When the Ge/GaAs interface on GaAs(110) is calculated with HSE06 + spin-orbit coupling, the hole barrier from the first layer into the second is 0.583 eV, the theoretical first layer's gap is 0.711 eV and the theoretical second layer's gap is 1.30 eV. Measurements on the interface of Ge with GaAs find a valence band offset of 0.49 eV (in size).

We ran a dielectric-dependent hybrid + spin-orbit coupling on the β-(AlxGa1−x)2O3 (x = 0.25)/β-Al1.5In0.25Ga0.25O3 interface on β-Ga2O3(001) (remark: this method failed a lab check: barrier for holes) and found that its hole barrier from the first layer into the second is 0.299 eV.

When In0.125Ga0.875N/In0.375Ga0.625N on In0.25Ga0.75N(0001) is calculated with HSE06 + spin-orbit coupling (remark: this method failed a lab check: barrier for holes), the hole barrier from the first layer into the second is -0.195 eV.

When the β-(AlxGa1−x)2O3 (x = 0.25)/β-Al1.25In0.25Ga0.5O3 interface on β-Al0.5Ga1.5O3(−201) is calculated with a dielectric-dependent hybrid + spin-orbit coupling (remark: this method failed a lab check: barrier for holes), the hole barrier from the first layer into the second is 0.0495 eV.

We ran HSE06 + spin-orbit coupling on the MgSe/InxAl1−xP (x = 0.625) interface on In0.3125Ga0.6875As(110) and found that its hole barrier from the first layer into the second is -1.22 eV, its theoretical first layer's gap is 3.50 eV and its theoretical second layer's gap is 2.10 eV.

We ran HSE06 + spin-orbit coupling on the AlxGa1−xN (x = 0.5625)/AlxGa1−xN (x = 0.125) interface on GaN(0001) (remark: this method failed a lab check: barrier for holes) and found that its hole barrier from the first layer into the second is -0.233 eV.

When the NaSbO3/BiGaO3 interface on SrTiO3(001) is calculated with a dielectric-dependent hybrid + spin-orbit coupling, the hole barrier from the first layer into the second is -1.70 eV, the theoretical first layer's gap is 3.31 eV and the theoretical second layer's gap is 3.19 eV.

When Si0.03125Ge0.96875/ZnS0.375Te0.625 on In0.125Ga0.875As(110) is calculated with HSE06 + spin-orbit coupling, the hole barrier from the first layer into the second is 0.924 eV, the theoretical first layer's gap is 0.546 eV and the theoretical second layer's gap is 1.92 eV.

When the β-Al0.5In0.25Ga1.25O3/β-Al1.5In0.25Ga0.25O3 interface on β-AlGaO3(010) is calculated with a dielectric-dependent hybrid + spin-orbit coupling (remark: this method failed a lab check: barrier for holes), the hole barrier from the first layer into the second is 0.341 eV.

When the β-Al0.25In0.25Ga1.5O3/β-Al1.5In0.25Ga0.25O3 interface on β-Ga2O3(010) is calculated with a dielectric-dependent hybrid + spin-orbit coupling (remark: this method failed a lab check: barrier for holes), the hole barrier from the first layer into the second is 0.201 eV.

We ran a dielectric-dependent hybrid + spin-orbit coupling on the KNbO3/AgNbO3 interface on KTa0.5Nb0.5O3(001) and found that its hole barrier from the first layer into the second is -0.678 eV, its theoretical first layer's gap is 2.90 eV and its theoretical second layer's gap is 2.24 eV.

When the HgxZn1−xSe (x = 0.5)/GaAs interface on In0.25Ga0.75As(110) is calculated with HSE06 + spin-orbit coupling, the hole barrier from the first layer into the second is -0.428 eV, the theoretical first layer's gap is 0.827 eV and the theoretical second layer's gap is 0.948 eV.

When the Ge/AlAs1−xPx (x = 0.25) interface on GaAs(110) is calculated with HSE06 + spin-orbit coupling, the hole barrier from the first layer into the second is 1.34 eV, the theoretical first layer's gap is 0.711 eV and the theoretical second layer's gap is 1.98 eV.

We ran HSE06 + spin-orbit coupling on the AlxGa1−xN (x = 0.6875)/AlxGa1−xN (x = 0.125) interface on GaN(0001) (remark: this method failed a lab check: barrier for holes) and found that its hole barrier from the first layer into the second is -0.297 eV.

When the AgTaO3/CaSnO3 interface on SrZr0.25Ti0.75O3(001) is calculated with a dielectric-dependent hybrid + spin-orbit coupling, the hole barrier from the first layer into the second is 1.32 eV, the theoretical first layer's gap is 3.28 eV and the theoretical second layer's gap is 4.97 eV.

When the AgNbO3/NaSbO3 interface on SrTiO3(001) is calculated with a dielectric-dependent hybrid + spin-orbit coupling, the hole barrier from the first layer into the second is 1.57 eV, the theoretical first layer's gap is 2.18 eV and the theoretical second layer's gap is 3.31 eV.

We ran a dielectric-dependent hybrid + spin-orbit coupling on β-Ga2O3/β-Al1.5Ga0.5O3 on β-Al0.25Ga1.75O3(010) (remark: this method failed a lab check: barrier for holes) and found that its hole barrier from the first layer into the second is 0.140 eV.

We ran a dielectric-dependent hybrid + spin-orbit coupling on SrSnO3/PbTiO3 on KTaO3(001) and found that its hole barrier from the first layer into the second is -1.80 eV, its theoretical first layer's gap is 4.52 eV and its theoretical second layer's gap is 2.37 eV.

When the AlxGa1−xN (x = 0.125)/InxGa1−xN (x = 0.375) interface on In0.125Ga0.875N(0001) is calculated with HSE06 + spin-orbit coupling (remark: this method failed a lab check: barrier for holes), the hole barrier from the first layer into the second is -0.364 eV.

We ran HSE06 + spin-orbit coupling on the AlxGa1−xN (x = 0.625)/AlxGa1−xN (x = 0.875) interface on Al0.625Ga0.375N(0001) (remark: this method failed a lab check: barrier for holes) and found that its hole barrier from the first layer into the second is 0.149 eV.

We ran a dielectric-dependent hybrid + spin-orbit coupling on the β-(InxGa1−x)2O3 (x = 0.125)/β-(AlxIn1−x)2O3 (x = 0.75) interface on β-Al0.5Ga1.5O3(010) (remark: this method failed a lab check: barrier for holes) and found that its hole barrier from the first layer into the second is 0.208 eV.

We ran HSE06 + spin-orbit coupling on Zn0.9375Mg0.0625Se/AlP on GaAs0.4375P0.5625(110) and found that its hole barrier from the first layer into the second is 0.0368 eV, its theoretical first layer's gap is 2.37 eV and its theoretical second layer's gap is 2.18 eV.

When the PbSnO3/SrSnO3 interface on BaSnO3(001) is calculated with a dielectric-dependent hybrid + spin-orbit coupling, the hole barrier from the first layer into the second is 0.997 eV, the theoretical first layer's gap is 2.99 eV and the theoretical second layer's gap is 3.93 eV.

We ran a dielectric-dependent hybrid + spin-orbit coupling on the LaAlxY1−xO3 (x = 0.25)/LaScO3 interface on LaScO3(001) and found that its hole barrier from the first layer into the second is 0.0655 eV, its theoretical first layer's gap is 6.65 eV and its theoretical second layer's gap is 6.17 eV.

When Al0.1875Ga0.8125N/Al0.5625Ga0.4375N on AlN(0001) is calculated with HSE06 + spin-orbit coupling (remark: this method failed a lab check: barrier for holes), the hole barrier from the first layer into the second is 0.378 eV.

We ran a dielectric-dependent hybrid + spin-orbit coupling on β-Al0.75In0.25GaO3/β-Al1.5Ga0.5O3 on β-Al1.25In0.25Ga0.5O3(010) (remark: this method failed a lab check: barrier for holes) and found that its hole barrier from the first layer into the second is 0.166 eV.

When the GaAs/Zn0.375Mg0.625S0.5Se0.5 interface on GaAs(110) is calculated with HSE06 + spin-orbit coupling, the hole barrier from the first layer into the second is 1.76 eV, the theoretical first layer's gap is 1.30 eV and the theoretical second layer's gap is 3.37 eV.

When the Ge/InxAl1−xAs (x = 0.1875) interface on GaAs(110) is calculated with HSE06 + spin-orbit coupling, the hole barrier from the first layer into the second is 0.979 eV, the theoretical first layer's gap is 0.711 eV and the theoretical second layer's gap is 1.78 eV.

When the SrGeO3/SrTiO3 interface on CaTiO3(001) is calculated with a dielectric-dependent hybrid + spin-orbit coupling, the hole barrier from the first layer into the second is -0.0845 eV, the theoretical first layer's gap is 2.47 eV and the theoretical second layer's gap is 3.65 eV.

We ran a dielectric-dependent hybrid + spin-orbit coupling on the β-(InxGa1−x)2O3 (x = 0.125)/β-AlGaO3 interface on β-Ga2O3(001) (remark: this method failed a lab check: barrier for holes) and found that its hole barrier from the first layer into the second is 0.116 eV.

We ran a dielectric-dependent hybrid + spin-orbit coupling on the BiGaO3/NaSbO3 interface on NdGaO3(001) and found that its hole barrier from the first layer into the second is 1.81 eV, its theoretical first layer's gap is 3.33 eV and its theoretical second layer's gap is 3.60 eV.

When the InxGa1−xP (x = 0.1875)/ZnS interface on In0.125Ga0.875P(110) is calculated with HSE06 + spin-orbit coupling, the hole barrier from the first layer into the second is 1.06 eV, the theoretical first layer's gap is 2.13 eV and the theoretical second layer's gap is 3.10 eV.